Computed values

Formula & Symmetry & Method & DOS at the Fermi level [per eV per atom] \\
\hline
Y₂Ni₆B & R-3m, #166 & r2SCAN & 0.37 \\
Pu₃Br₃Cl₄ & I-43d, #220 & r²SCAN+U & 1.21 \\
ScIrSn & P-62m, #189 & r2SCAN & 0.45 \\
La₂Ir₄AsP₃ & P-4m2, #115 & r2SCAN & 0.41 \\
VIr₃Al₂ & P4/mmm, #123 & r2SCAN & 0.28 \\
ZrPd₂Cd & Fm-3m, #225 & r2SCAN & 0.61 \\
V₄FeRh & P4/mmm, #123 & r2SCAN & 0.76 \\
Ca₃Ge₃Si & C2/m, #12 & r2SCAN & 0.39 \\
DyPt8P2 & C2/m & r2SCAN & 0.40 \\
Y₆SbP₂Te₃ & C2/m, #12 & r²SCAN+rVV10 & 0.29 \\
ZrCo2B2 & P21/m & r2SCAN & 0.48 \\
Ba₃Pd₇Al₂ & R-3m, #166 & r2SCAN & 0.36 \\
YCo₄Zn & F-43m, #216 & r2SCAN & 1.01 \\
V₅W₅Si₆ & Amm2, #38 & r2SCAN & 0.66 \\
Pd8GeSb2 & Immm & r2SCAN & 0.32 \\
TiPd8Al2 & Immm & r2SCAN & 0.42 \\
Pd₇SnSe₂ & I4/mmm, #139 & r2SCAN & 0.60 \\
CaAg3 & Pmmn & r2SCAN & 0.34 \\
LiCrAl6 & P4/mmm & r2SCAN & 0.22 \\
Rh5Ir & C2/m & r2SCAN & 1.16 \\
BaCoGa₆ & P4/mmm, #123 & r2SCAN & 0.32 \\
GdThAs2 & R-3m & r²SCAN+rVV10 & 0.38 \\
La₂Ir₃AgGe₄ & P-4m2, #115 & r2SCAN & 0.47 \\
Mg₃Cu₂ & R-3, #148 & r2SCAN & 0.33 \\
Au₈Ga₂Si & C2/m, #12 & r2SCAN & 0.27 \\
Nd2NiGa12 & P4/nbm & r2SCAN & 0.23 \\
Zr₆Os₇Al₁₆ & Fm-3m, #225 & r2SCAN & 0.55 \\
Co7Rh3 & C2/m & r2SCAN & 0.78 \\
Ba₂Pd₄Bi₃As & P-4m2, #115 & r²SCAN+rVV10 & 0.54 \\
BaIr₆Al₁₂ & R-3m, #166 & r2SCAN & 0.28 \\
In₅Pb₃ & P4/mmm, #123 & r2SCAN & 0.51 \\
HoReB₄ & Pbam, #55 & r2SCAN & 0.25 \\